Calculated properties

r²SCAN gives monoclinic IrSi [P21/c, no. 14] a mean distance from the Ir site to its 13 nearest neighbours of 2.778 Å.